1. the reaction (CH3)2NNH2* → N(CH3)2* + NH2* on Mo(110) precovered with 5.3 Br per nm², 1.12 nm² cell: harmonic transition-state theory on optB88-vdW//rev-vdW-DF2 (remark: the same calculation in rev-vdW-DF2 missed its lab check on clean surfaces' barriers; the layer rearranges into a higher form than its reference, and a lower one may exist; any barrier to entering the layer is left out; may be too fast, as any rise to the separated fragments isn't counted) log10 of the reactive sticking probability at 300 °C, assuming no blocking by the layer 0.0
2. reaction Rh(acac)(cod)* → Rh(acac)* + cod* on Rh(211) precovered with 11.2 B per nm², 1.78 nm² cell, acac: acetylacetonate, cod: 1,5-cyclooctadiene: harmonic transition-state theory on optB88-vdW//rev-vdW-DF2 (remark: the same calculation in rev-vdW-DF2 missed its lab check on clean surfaces' barriers; the barrier may be far too high, as the path may not begin at the reactant's lowest pose; DFT didn't follow the whole path; may be too fast, as any rise to the separated fragments isn't counted) log₁₀ of the surface reaction probability per collision from the gas phase at 300 °C 0.0
3. reaction H2O2* → 2 OH* on Ir(111) precovered with 2.5 Me-amd per nm², 1.61 nm² cell, Me-amd: N,N'-dimethylacetamidinate: harmonic transition-state theory on optB88-vdW//rev-vdW-DF2 (remark: the same calculation in rev-vdW-DF2 missed its lab check on clean surfaces' barriers; any barrier to entering the layer is left out) log10 of the reactive sticking probability at 300 °C, assuming no blocking by the layer 0.0
4. conversion of adsorbed CH3CH2OH to adsorbed CH3CHOH plus adsorbed hydrogen on Ru(0001) covered beforehand by 0.6 p-cymene per nm², 1.59 nm² cell, cymene: p-cymene: harmonic transition-state theory on r2SCAN+rVV10//rev-vdW-DF2 (remark: the same calculation in rev-vdW-DF2 missed its lab check on clean surfaces' barriers; any barrier to entering the layer is left out) log10 of the reactive sticking probability at 300 °C, assuming no blocking by the layer -1.0